DFT results

At the r²SCAN level, the In_Sn defect in ordered Sn0.25Ge0.75 (space group R3m) (14.3% In doping) shows a density of states within about 0.4 eV of the Fermi energy of 0.139 states/eV per atom.
At the WC level, the Cd_Al defect in NiAl2 (space group P-3m1) (25% Cd doping) shows a density of states within about 0.4 eV of the Fermi energy of 0.482 states/eV per atom.
At the GGA-PBEsol level, the neutral Ag_In defect in Ag3In (space group Cmmm) (32-atom simulation cell, +0.5% equibiaxial strain parallel to (110)) shows a density of states within about 0.4 eV of the Fermi energy of 0.287 states/eV per atom.
At the LDA level, Al4Zr2C5 (space group R-3m) shows a density of states within about 0.4 eV of the Fermi energy of 0.169 states/eV per atom.
According to RPBE, IrCo2Ni3Al6 (space group I4/mmm) has a density of states within about 0.4 eV of the Fermi energy of 0.494 states/eV per atom, a spin polarisation near the Fermi level of -9.23 % and a maximum site-projected spin moment of 0.553 μ_B.
According to GGA-PBEsol, TaV4Mo (space group F-43m) has a density of states within about 0.4 eV of the Fermi energy of 0.677 states/eV per atom.
At the r²SCAN level, Au substituting for Pd in Pd2Si (space group Fm-3m) (1 in 16) (remark: doubtful: the average over energy may be far from the value at the Fermi level itself, and can even change the other way) shows a density of states within about 0.4 eV of the Fermi energy of 0.458 states/eV per atom.
According to PBE+D3(BJ), the neutral S_Se defect (next to 3 W) in TaWS2Se2 (space group P3m1) (calculated in a cell of 24 atoms) has a density of states within about 0.4 eV of the Fermi energy of 0.348 states/eV per atom.
According to r²SCAN, the O_N defect (site 3 of 4) in Zr3NbN4 (space group I4/mmm) (12.5% O doping) has a density of states within about 0.4 eV of the Fermi energy of 0.389 states/eV per atom.
At the MS2 level, the Fe_Mo defect in a sheet of TaMoS4 (25% Fe doping) (remark: doubtful) shows a density of states within about 0.4 eV of the Fermi energy of 0.268 states/eV per atom.
At the GGA-PBE level, the Pb_Pt defect in L10 PtPd (biaxial ε_∥ = -0.5% on (001), 25% Pb) (remark: doubtful) shows a density of states within about 0.4 eV of the Fermi energy of 0.976 states/eV per atom.
According to rev-vdW-DF2, the Ta_Ti defect in TiPtSe4 (space group P-3m1) (substituted fraction x = 1/4) has a density of states within about 0.4 eV of the Fermi energy of 0.349 states/eV per atom.
At the r²SCAN level, a neutral H interstitial in NbSSe (space group Pm) (36-atom cell) shows a density of states within about 0.4 eV of the Fermi energy of 0.519 states/eV per atom.
At the r²SCAN level, the neutral Mn_Rh defect in L21 MnRh2Ti (calculated in a cell of 32 atoms) shows a density of states within about 0.4 eV of the Fermi energy of 0.346 states/eV per atom, a spin polarisation near the Fermi level of 21.56 %, a total spin moment m_s of the cell of 38.66 μ_B and a maximum site-projected spin moment of 3.926 μ_B.
According to r²SCAN, ordered NbPSe0.5S0.5 (space group Imm2) has a density of states within about 0.4 eV of the Fermi energy of 0.450 states/eV per atom.
According to optB88-vdW, NbReSi (space group P31m) has a density of states within about 0.4 eV of the Fermi energy of 0.579 states/eV per atom.
At the GGA-PBE level, the Ti_Hf defect in HfZr3CN3 (space group Pmmm) (substituted fraction x = 1/4) shows a density of states within about 0.4 eV of the Fermi energy of 0.313 states/eV per atom.
According to r²SCAN, ordered Hf0.125Zr0.875N (space group C2/m) has a density of states within about 0.4 eV of the Fermi energy of 0.336 states/eV per atom.
According to RPBE, Nb substituting for Zr in ZrTiN2 (space group R-3m) (1 in 7) has a density of states within about 0.4 eV of the Fermi energy of 0.386 states/eV per atom.
According to SCAN, the neutral V_Ba defect (next to 8 Ba) in ordered Ba0.75Sr0.25 (space group Fm-3m) (calculated in a cell of 32 atoms) has a density of states within about 0.4 eV of the Fermi energy of 1.404 states/eV per atom.
According to revTPSS, InAl5 (space group C2/m) has a density of states within about 0.4 eV of the Fermi energy of 0.392 states/eV per atom.
At the GGA-PBE level, the Br_S defect in Hf2S (space group P6_3/mmc) (substituted fraction x = 1/8) shows a density of states within about 0.4 eV of the Fermi energy of 0.501 states/eV per atom.
At the GGA-PBE level, CsCl-type TiRu shows a density of states within about 0.4 eV of the Fermi energy of 0.295 states/eV per atom.
According to GGA-PBE, Au5CuSn6 (space group R-3) has a density of states within about 0.4 eV of the Fermi energy of 0.351 states/eV per atom.